Crystal & Symmetry & Method & Average Te-site bond length (6 nearest neighbors) [Å] \\
\hline
Y3Sc3AsTe5 & Cm & DFT (r2SCAN) & 3.067 \\